compound	case	theory	remark	reaction energy of the conversion [eV]
amorphous SiO2 presenting 1.4 free OH per nm²	reaction Si* + 2 GaCl3(g) → [2 Ga in Si's place, with 2 Cl adsorbed]* + SiCl4(g) at a top Si atom (originally bonded to 4 O), surface area of 1.45 nm² per cell	rev-vdW-DF2//r2SCAN+rVV10	not checked against measurements; a state may be metastable; another Si also takes a fifth neighbour, which the equation doesn't show; one patch of a glass that a learned potential made; the site is in a strained three-membered ring; the surface is metastable, as it has a lower form	-0.01